r²SCAN run on La2ZnRhO6 (space group R-3) finished: reflectivity (450 nm) = 21 %, reflectivity (550 nm) = 21 %, reflectivity (633 nm) = 20 %, reflectivity (650 nm) = 20 %
r²SCAN+rVV10 run on La6SbAs2S3 (space group C2/m, #12) finished: reflectivity (450 nm) = 29 %, reflectivity (550 nm) = 27 %, reflectivity (633 nm) = 22 %, reflectivity (650 nm) = 21 %
r²SCAN run on LiCaAlSi2 (space group I-4m2, #119) finished: reflectivity (450 nm) = 51 %, reflectivity (550 nm) = 48 %, reflectivity (633 nm) = 47 %, reflectivity (650 nm) = 46 %
r²SCAN run on La4Pt5Au2 (space group P2/m) finished: reflectivity (450 nm) = 41 %, reflectivity (550 nm) = 39 %, reflectivity (633 nm) = 40 %, reflectivity (650 nm) = 42 %
r²SCAN+rVV10 run on SrHfAs2 (space group R3m) finished: reflectivity (450 nm) = 29 %, reflectivity (550 nm) = 34 %, reflectivity (633 nm) = 45 %, reflectivity (650 nm) = 46 %
r²SCAN run on Ca2PdGa3Al4 (space group P-4m2, #115) finished: reflectivity (450 nm) = 59 %, reflectivity (550 nm) = 57 %, reflectivity (633 nm) = 49 %, reflectivity (650 nm) = 48 %
r²SCAN run on BaNi2Ir (space group R-3m) finished: reflectivity (450 nm) = 54 %, reflectivity (550 nm) = 56 %, reflectivity (633 nm) = 58 %, reflectivity (650 nm) = 59 %
r²SCAN+rVV10 run on La2SiTe (space group R-3m, #166) finished: reflectivity (450 nm) = 36 %, reflectivity (550 nm) = 33 %, reflectivity (633 nm) = 29 %, reflectivity (650 nm) = 30 %